{"compound": "an isolated pair of neutral S and Os atoms", "system": "lowest electronic state found", "method": "scalar-relativistic r2SCAN", "highest occupied orbital energy (0.3 Å apart) [eV]": -4.37, "highest occupied orbital energy (0.35 Å apart) [eV]": -4.49, "highest occupied orbital energy (0.4 Å apart) [eV]": -5.25, "highest occupied orbital energy (0.45 Å apart) [eV]": -5.30, "highest occupied orbital energy (0.5 Å apart) [eV]": -5.55, "highest occupied orbital energy (0.6 Å apart) [eV]": -5.27}
{"compound": "an isolated pair of neutral F and Sb atoms", "system": "lowest electronic state found", "method": "scalar-relativistic r2SCAN", "highest occupied orbital energy (1.8 Å apart) [eV]": -5.45}
{"compound": "single gas-phase pair of neutral Ca and Y atoms", "system": "lowest-energy electronic state found", "method": "scalar-relativistic r2SCAN", "highest occupied orbital energy (2 Å apart) [eV]": -2.31, "highest occupied orbital energy (2.2 Å apart) [eV]": -2.60, "highest occupied orbital energy (2.4 Å apart) [eV]": -2.65, "highest occupied orbital energy (2.6 Å apart) [eV]": -3.02, "highest occupied orbital energy (2.8 Å apart) [eV]": -3.14}
{"compound": "single gas-phase pair of neutral H and I atoms", "system": "lowest-energy electronic state found", "method": "scalar-relativistic r2SCAN", "highest occupied orbital energy (0.05 Å apart) [eV]": -8.49, "highest occupied orbital energy (0.07 Å apart) [eV]": -8.46, "highest occupied orbital energy (0.1 Å apart) [eV]": -8.41, "highest occupied orbital energy (0.125 Å apart) [eV]": -8.40, "highest occupied orbital energy (0.15 Å apart) [eV]": -8.39, "highest occupied orbital energy (0.2 Å apart) [eV]": -8.33}
{"compound": "single gas-phase pair of neutral He and Kr atoms", "system": "lowest-energy electronic state found", "method": "scalar-relativistic r2SCAN", "highest occupied orbital energy (0.3 Å apart) [eV]": -3.25, "highest occupied orbital energy (0.35 Å apart) [eV]": -3.21, "highest occupied orbital energy (0.4 Å apart) [eV]": -3.13, "highest occupied orbital energy (0.45 Å apart) [eV]": -3.09, "highest occupied orbital energy (0.5 Å apart) [eV]": -3.13, "highest occupied orbital energy (0.6 Å apart) [eV]": -3.24}
{"compound": "single gas-phase pair of neutral Si and Sc atoms", "system": "lowest-energy electronic state found", "method": "scalar-relativistic r2SCAN", "highest occupied orbital energy (0.45 Å apart) [eV]": -2.50, "highest occupied orbital energy (0.5 Å apart) [eV]": -2.89, "highest occupied orbital energy (0.6 Å apart) [eV]": -3.34, "highest occupied orbital energy (0.7 Å apart) [eV]": -3.46, "highest occupied orbital energy (0.8 Å apart) [eV]": -3.88, "highest occupied orbital energy (0.9 Å apart) [eV]": -3.35}
{"compound": "single gas-phase pair of neutral Cl and Xe atoms", "system": "lowest-energy electronic state found", "method": "scalar-relativistic r2SCAN", "highest occupied orbital energy (2 Å apart) [eV]": -3.88, "highest occupied orbital energy (2.2 Å apart) [eV]": -5.13, "highest occupied orbital energy (2.4 Å apart) [eV]": -6.20, "highest occupied orbital energy (2.6 Å apart) [eV]": -7.07, "highest occupied orbital energy (2.8 Å apart) [eV]": -7.57}
{"compound": "an isolated pair of neutral Si and In atoms", "system": "lowest electronic state found", "method": "scalar-relativistic r2SCAN", "highest occupied orbital energy (1.2 Å apart) [eV]": -5.85, "highest occupied orbital energy (1.3 Å apart) [eV]": -5.68, "highest occupied orbital energy (1.4 Å apart) [eV]": -5.53, "highest occupied orbital energy (1.5 Å apart) [eV]": -5.37, "highest occupied orbital energy (1.6 Å apart) [eV]": -5.21, "highest occupied orbital energy (1.8 Å apart) [eV]": -4.89}
{"compound": "single gas-phase pair of neutral Ne and W atoms", "system": "lowest-energy electronic state found", "method": "scalar-relativistic r2SCAN", "highest occupied orbital energy (2 Å apart) [eV]": -3.13, "highest occupied orbital energy (2.2 Å apart) [eV]": -3.51, "highest occupied orbital energy (2.4 Å apart) [eV]": -3.79, "highest occupied orbital energy (2.6 Å apart) [eV]": -3.98, "highest occupied orbital energy (2.8 Å apart) [eV]": -4.10, "highest occupied orbital energy (3 Å apart) [eV]": -4.18}
{"compound": "an isolated pair of neutral Al and Cl atoms", "system": "lowest electronic state found", "method": "scalar-relativistic r2SCAN", "highest occupied orbital energy (0.125 Å apart) [eV]": -4.68, "highest occupied orbital energy (0.15 Å apart) [eV]": -5.14, "highest occupied orbital energy (0.2 Å apart) [eV]": -5.83, "highest occupied orbital energy (0.25 Å apart) [eV]": -6.29, "highest occupied orbital energy (0.3 Å apart) [eV]": -5.95, "highest occupied orbital energy (0.35 Å apart) [eV]": -5.97}
{"compound": "single gas-phase pair of neutral Mo and Bi atoms", "system": "lowest-energy electronic state found", "method": "scalar-relativistic r2SCAN", "highest occupied orbital energy (1.5 Å apart) [eV]": -3.83, "highest occupied orbital energy (1.6 Å apart) [eV]": -3.37, "highest occupied orbital energy (1.8 Å apart) [eV]": -4.12, "highest occupied orbital energy (2 Å apart) [eV]": -4.70, "highest occupied orbital energy (2.2 Å apart) [eV]": -5.08, "highest occupied orbital energy (2.4 Å apart) [eV]": -5.26}
{"compound": "an isolated pair of neutral C and Ca atoms", "system": "lowest electronic state found", "method": "scalar-relativistic r2SCAN", "highest occupied orbital energy (0.35 Å apart) [eV]": -4.11, "highest occupied orbital energy (0.4 Å apart) [eV]": -4.08, "highest occupied orbital energy (0.45 Å apart) [eV]": -4.27, "highest occupied orbital energy (0.5 Å apart) [eV]": -4.98, "highest occupied orbital energy (0.6 Å apart) [eV]": -5.59, "highest occupied orbital energy (0.7 Å apart) [eV]": -4.93}
{"compound": "single gas-phase pair of neutral N and Ir atoms", "system": "lowest-energy electronic state found", "method": "scalar-relativistic r2SCAN", "highest occupied orbital energy (0.5 Å apart) [eV]": -4.19, "highest occupied orbital energy (0.6 Å apart) [eV]": -3.42, "highest occupied orbital energy (0.7 Å apart) [eV]": -3.58, "highest occupied orbital energy (0.8 Å apart) [eV]": -4.15, "highest occupied orbital energy (0.9 Å apart) [eV]": -4.55, "highest occupied orbital energy (1 Å apart) [eV]": -4.94}
{"compound": "single gas-phase pair of neutral Mn and Ru atoms", "system": "lowest-energy electronic state found", "method": "scalar-relativistic r2SCAN", "highest occupied orbital energy (1.2 Å apart) [eV]": -3.67, "highest occupied orbital energy (1.3 Å apart) [eV]": -3.72, "highest occupied orbital energy (1.4 Å apart) [eV]": -2.40, "highest occupied orbital energy (1.5 Å apart) [eV]": -2.67, "highest occupied orbital energy (1.6 Å apart) [eV]": -3.41, "highest occupied orbital energy (1.8 Å apart) [eV]": -3.94}
{"compound": "single gas-phase pair of neutral Zn and Sr atoms", "system": "lowest-energy electronic state found", "method": "scalar-relativistic r2SCAN", "highest occupied orbital energy (1.2 Å apart) [eV]": -3.31, "highest occupied orbital energy (1.3 Å apart) [eV]": -3.26, "highest occupied orbital energy (1.4 Å apart) [eV]": -3.17, "highest occupied orbital energy (1.5 Å apart) [eV]": -3.07, "highest occupied orbital energy (1.6 Å apart) [eV]": -2.95, "highest occupied orbital energy (1.8 Å apart) [eV]": -2.68}
{"compound": "an isolated pair of neutral Na and Mn atoms", "system": "lowest electronic state found", "method": "scalar-relativistic r2SCAN", "highest occupied orbital energy (0.15 Å apart) [eV]": -5.42, "highest occupied orbital energy (0.2 Å apart) [eV]": -5.30, "highest occupied orbital energy (0.25 Å apart) [eV]": -5.58, "highest occupied orbital energy (0.3 Å apart) [eV]": -5.49, "highest occupied orbital energy (0.35 Å apart) [eV]": -5.21, "highest occupied orbital energy (0.4 Å apart) [eV]": -5.49}
{"compound": "an isolated pair of neutral Cs and Pb atoms", "system": "lowest electronic state found", "method": "scalar-relativistic r2SCAN", "highest occupied orbital energy (0.9 Å apart) [eV]": -2.72, "highest occupied orbital energy (1 Å apart) [eV]": -2.45, "highest occupied orbital energy (1.1 Å apart) [eV]": -2.74, "highest occupied orbital energy (1.2 Å apart) [eV]": -2.93, "highest occupied orbital energy (1.3 Å apart) [eV]": -3.02, "highest occupied orbital energy (1.4 Å apart) [eV]": -3.05}
{"compound": "single gas-phase pair of neutral B and Ti atoms", "system": "lowest-energy electronic state found", "method": "scalar-relativistic r2SCAN", "highest occupied orbital energy (1.4 Å apart) [eV]": -3.90, "highest occupied orbital energy (1.5 Å apart) [eV]": -3.83, "highest occupied orbital energy (1.6 Å apart) [eV]": -3.90}
{"compound": "single gas-phase pair of neutral Na and Ba atoms", "system": "lowest-energy electronic state found", "method": "scalar-relativistic r2SCAN", "highest occupied orbital energy (1.1 Å apart) [eV]": -3.43, "highest occupied orbital energy (1.2 Å apart) [eV]": -3.22, "highest occupied orbital energy (1.3 Å apart) [eV]": -2.97, "highest occupied orbital energy (1.4 Å apart) [eV]": -2.76, "highest occupied orbital energy (1.5 Å apart) [eV]": -2.62, "highest occupied orbital energy (1.6 Å apart) [eV]": -2.66}
{"compound": "single gas-phase pair of neutral Cu and Y atoms", "system": "lowest-energy electronic state found", "method": "scalar-relativistic r2SCAN", "highest occupied orbital energy (0.6 Å apart) [eV]": -3.25, "highest occupied orbital energy (0.7 Å apart) [eV]": -3.55, "highest occupied orbital energy (0.8 Å apart) [eV]": -3.51, "highest occupied orbital energy (0.9 Å apart) [eV]": -3.57, "highest occupied orbital energy (1 Å apart) [eV]": -3.64, "highest occupied orbital energy (1.1 Å apart) [eV]": -3.69}
{"compound": "an isolated pair of neutral As and Ru atoms", "system": "lowest electronic state found", "method": "scalar-relativistic r2SCAN", "highest occupied orbital energy (0.7 Å apart) [eV]": -3.57, "highest occupied orbital energy (0.8 Å apart) [eV]": -4.30, "highest occupied orbital energy (0.9 Å apart) [eV]": -4.56, "highest occupied orbital energy (1 Å apart) [eV]": -4.44, "highest occupied orbital energy (1.1 Å apart) [eV]": -3.57, "highest occupied orbital energy (1.2 Å apart) [eV]": -3.74}
{"compound": "single gas-phase pair of neutral Al and P atoms", "system": "lowest-energy electronic state found", "method": "scalar-relativistic r2SCAN", "highest occupied orbital energy (0.4 Å apart) [eV]": -4.73, "highest occupied orbital energy (0.45 Å apart) [eV]": -5.06, "highest occupied orbital energy (0.5 Å apart) [eV]": -6.04, "highest occupied orbital energy (0.6 Å apart) [eV]": -6.72, "highest occupied orbital energy (0.7 Å apart) [eV]": -6.89, "highest occupied orbital energy (0.8 Å apart) [eV]": -6.86}
{"compound": "single gas-phase pair of neutral Li and Al atoms", "system": "lowest-energy electronic state found", "method": "scalar-relativistic r2SCAN", "highest occupied orbital energy (0.05 Å apart) [eV]": -7.70, "highest occupied orbital energy (0.07 Å apart) [eV]": -8.11, "highest occupied orbital energy (0.1 Å apart) [eV]": -7.77, "highest occupied orbital energy (0.125 Å apart) [eV]": -7.54, "highest occupied orbital energy (0.15 Å apart) [eV]": -7.21, "highest occupied orbital energy (0.2 Å apart) [eV]": -6.80}
{"compound": "single gas-phase pair of neutral He and Te atoms", "system": "lowest-energy electronic state found", "method": "scalar-relativistic r2SCAN", "highest occupied orbital energy (0.35 Å apart) [eV]": -7.60, "highest occupied orbital energy (0.4 Å apart) [eV]": -7.67, "highest occupied orbital energy (0.45 Å apart) [eV]": -7.70, "highest occupied orbital energy (0.5 Å apart) [eV]": -7.66, "highest occupied orbital energy (0.6 Å apart) [eV]": -7.35, "highest occupied orbital energy (0.7 Å apart) [eV]": -6.96}